When sodium lutetium sulfide (space group R3̄m, no. 166) is calculated with PET-OMat-S (machine-learned potential), the formation energy from the elements is -1.86 eV per atom.
When NaMg2AlS4 (space group I-42m) is calculated with PBEsol, the formation energy from the elements is -1.31 eV per atom.
When Fe₄TiSc (space group F4̄3m, no. 216) is calculated with r2SCAN (remark: doubtful), the formation energy from the elements is -0.22 eV per atom.
We ran PET-MAD-S 1.6 (machine-learned potential) on BaAu2GeSe4 (space group I222) and found that its formation energy from the elements is -0.81 eV per atom.
We ran PBEsol on CaCu2In (space group Fm-3m) and found that its formation energy from the elements is -0.13 eV per atom.
We ran PBEsol on NiPtCo (space group Imm2, no. 44) and found that its formation energy from the elements is -0.07 eV per atom.
When Ir₄Sb₃AsSe₄ (space group R3, no. 146) is calculated with PBEsol, the formation energy from the elements is -0.47 eV per atom.
We ran SevenNet-0 (machine-learned potential) on Ga₃InSb₂As₂ (space group Amm2, no. 38) and found that its formation energy from the elements is -0.20 eV per atom.
We ran PBEsol on IrZrSb (space group F4̄3m, no. 216) and found that its formation energy from the elements is -0.96 eV per atom.
We ran PBEsol on ZnMg₂S₃ (space group P3̄m1, no. 164) and found that its formation energy from the elements is -1.17 eV per atom.
We ran optB86b-vdW on MgSc2C (space group R-3m) and found that its formation energy from the elements is -0.42 eV per atom.
We ran mBEEF on Ga₂PdPtZr₂ (space group P6̄m2, no. 187) and found that its formation energy from the elements is -0.97 eV per atom.
When ZrMoHfCN₂ (space group Cmcm, no. 63) is calculated with optB86b-vdW (remark: doubtful: it includes the strain energy of another functional's geometry), the formation energy from the elements is -1.15 eV per atom.
We ran r2SCAN on Ta₂TiZrSi₂ (space group P4mm, no. 99) and found that its formation energy from the elements is -0.64 eV per atom.
We ran r2SCAN on NaRb₅O₂Te (space group P4/mmm, no. 123) and found that its formation energy from the elements is -1.13 eV per atom.
When ordered GaAs₀.₇₅Sb₀.₂₅ (space group R3m, no. 160) is calculated with MACE-MPA-0 (machine-learned potential), the formation energy from the elements is -0.28 eV per atom.
When Zr₂Si₃C₅ (space group I4̄m2, no. 119) is calculated with HSE06, the formation energy from the elements is -0.12 eV per atom.
When Ta2MoWS8 (space group P1) is calculated with HSE06+D3(BJ), the formation energy from the elements is -1.16 eV per atom.
We ran PBEsol on Sn₃AgSr (space group I4mm, no. 107) and found that its formation energy from the elements is -0.38 eV per atom.
When Sn₂NbSr₃O₉ (space group P3̄m1, no. 164) is calculated with r2SCAN, the formation energy from the elements is -2.60 eV per atom.
We ran PBEsol on AlPtPd₂ (space group P4/mmm, no. 123) and found that its formation energy from the elements is -0.57 eV per atom.
When Ba2AgAu4Sb3 (space group P-4m2) is calculated with mBEEF (remark: doubtful: it includes the strain energy of another functional's geometry), the formation energy from the elements is -0.75 eV per atom.
We ran HSE06 on Rb3AuI2 (space group I4/mmm) and found that its formation energy from the elements is -1.20 eV per atom.
We ran SCAN+rVV10 on ZrScPSe (space group R3m, no. 160) and found that its formation energy from the elements is -1.64 eV per atom.
When Cs3TeO4Cl (space group P-43m) is calculated with r2SCAN, the formation energy from the elements is -1.67 eV per atom.
When ScZr2Al (space group I4/mmm) is calculated with r²SCAN+SOC, the formation energy from the elements is -0.28 eV per atom.
When Cd₃Sr₂O₅ (space group Cmmm, no. 65) is calculated with r2SCAN, the formation energy from the elements is -1.74 eV per atom.
When ordered Al₀.₅Sc₀.₅N (space group C2/m, no. 12) is calculated with HSE06, the formation energy from the elements is -1.58 eV per atom.
When ZnRu₂La₂ (space group Immm, no. 71) is calculated with PET-OMat-S (machine-learned potential), the formation energy from the elements is -0.23 eV per atom.
We ran PBEsol on ordered Ta₀.₅Nb₀.₅Mo (space group P4/mmm, no. 123) and found that its formation energy from the elements is -0.16 eV per atom.
When IrTa₂Ti (space group P4₂/mmc, no. 131) is calculated with HSE06 (remark: doubtful: it includes the strain energy of another functional's geometry), the formation energy from the elements is -0.63 eV per atom.
We ran WC on Ga₂MgGe (space group P4/mmm, no. 123) and found that its formation energy from the elements is -0.06 eV per atom.